Task: estimate the HSE06 on r2SCAN geometries result for an O atom (bonded to 3 In; 3.11 Å from the defect) (the lower in coupling of 2 such) at an O vacancy holding one H (charge -1; as H on metal; the missing O was bonded to 1 In, 1 Ga and 1 Zn; nearest metals In at 1.5 Å, Ga at 1.6 Å, Ga at 2.6 Å, Ga at 3.5 Å and Ga at 3.6 Å) in InGaZnO4 in the amorphous phase (remark: such values missed their lab check; a learned potential made the glass; the structure isn't a minimum in HSE06; metals trap two of the electrons, and in HSE06 such forms are almost never as stable as charge +1).
Answer: C_Q (e²qQ/h) of ¹⁷O 5.18 MHz